cubic ordered Mg0.75Cd0.25S (P-43m), (2 1 0) surface, top layer a half layer of Mg, then 2 S, from the bulk band edges
functional: r²SCAN
E_vac − E_VBM: 6.58 eV

cubic Mo3Al2C (P4132), (1 1 1) surface, top layer Al, then 3 Al
functional: r²SCAN
electron work function: 4.55 eV